## trigonal Cd2 Cs1 K1 P2 (P-3m1, #164)
r2SCAN results
E_f: -0.46 eV/atom